Calculated properties

## TaFeIr2 (space group I-4m2, no. 119)
PET-OMat-S (machine-learned potential) results
remark: not the ground state
bulk modulus: 197 GPa

## K5RbOTe2 (space group I4mm, no. 107)
DFT (PBEsol) results
bulk modulus: 14 GPa

## VNb3C2N2 (space group P3m1, no. 156)
SevenNet-0 (machine-learned potential) results
bulk modulus: 281 GPa

## Ti2Ta5W (space group C2, no. 5)
EAM (force field) results
bulk modulus: 175 GPa

## SrCaZn2Cl8 (space group I-4)
DFT (PBEsol) results
bulk modulus: 39 GPa

## Ca2Mg4Pd3Pt (space group Amm2, no. 38)
PET-OMat-S (machine-learned potential) results
bulk modulus: 62 GPa

## Nb3RuN4 (space group P-3m1, no. 164)
DFT (PBEsol) results
bulk modulus: 334 GPa

## Ag2HgSiTe4 (space group I-42m, no. 121)
r2SCAN meta-GGA results
bulk modulus: 44 GPa

## In5As3Sb2 (space group R3m)
PET-MAD-S 1.6+D3(BJ) (machine-learned potential) results
bulk modulus: 51 GPa

## CaPbSO6 (space group P312)
HISS+SOC results
bulk modulus: 120 GPa

## Hf3ZrZn2In2 (space group I4mm, no. 107)
PET-OMAD-S (machine-learned potential) results
bulk modulus: 104 GPa

## CsLi2P (space group R-3m)
DFT (PBEsol) results
bulk modulus: 23 GPa

## Pb2SnS3 (space group P-3m1, no. 164)
PET-OMAD-S (machine-learned potential) results
bulk modulus: 53 GPa

## LiFeTi2O6 (space group R3, no. 146)
Hartree-Fock results
remark: not the ground state
bulk modulus: 185 GPa

## Al4Ga4P3As4Sb (space group Pm)
PET-OMat-S+D3(BJ) (machine-learned potential) results
bulk modulus: 71 GPa

## LiCuSe (space group F-43m, no. 216)
DFT (PBEsol) results
bulk modulus: 65 GPa